[r2SCAN+rVV10//rev-vdW-DF2] MoCl₄* + SiH₃* → MoCl₃* + SiH₃Cl* on Mo(110) (remark: this method puts whole depositions too far uphill): reaction energy (each species adsorbed separately) = 1.28 eV
[RPBE//rev-vdW-DF2] CH₂C* → CHC* + H* on Ru(101̄1) (remark: not checked against measurements): reaction energy (each species adsorbed separately) = -0.21 eV